DFT results

r²SCAN run on 4H-SiC in P63mc, Ge on Si's site next to Ti on Si's site, 4H polytype, charge 0, on the Si site with 4 C at 1.89 to 1.90 Å and the Si site with 4 C at 1.88 to 1.89 Å (remark: such values missed their lab check) finished: initial-state C 1s core-level binding energy shift relative to the pristine crystal for an atom 1.2 Å from the defect center = -0.15 eV, initial-state C 1s core-level binding energy shift relative to the pristine crystal, averaged over 2 atoms at 2.5 Å from the defect center (lower value of 2 inequivalent site types at that distance) = -0.35 eV, carbon 1s initial-state chemical shift in binding energy, referenced to the perfect lattice and averaged over the 2 atoms in the higher-valued of 2 distinct sets lying 2.5 Å from the centre of the defect = 0.15 eV, carbon 1s initial-state core-level shift (CLS) in binding energy with respect to the pristine crystal, for the one atom with the lower value among 2 inequivalent types 3.4 Å from the center of the defect = -0.36 eV, initial-state chemical shift of the carbon 1s binding energy, referenced to the perfect lattice, for the atom with the higher value of 2 distinct kinds lying 3.4 Å from the centre of the defect = 0.15 eV, initial-state Si 2p core-level binding energy shift relative to the pristine crystal for an atom 3.5 Å from the defect center = -0.03 eV